Simulation summary

With r2SCAN+SOC, we obtain for monoclinic tungsten vanadium carbide (WV₂C₃) in Cm, no. 8 a formation energy of -0.19 eV/atom.
With r2SCAN+SOC, we obtain for tetragonal Al2 As1 Bi1 in I4̄2d, no. 122 (remark: doubtful: it includes the strain energy of another functional's geometry) a formation energy of -0.26 eV/atom.